Q: What does DFT-PBEsol give for a neutral Mo vacancy (next to 3 Mo, 3 Ta and 2 Ti) in Ti2TaMo3 [P3m1] (36-atom cell, from the pure elements)?
A: The defect formation enthalpy ΔH_f is 3.18 eV.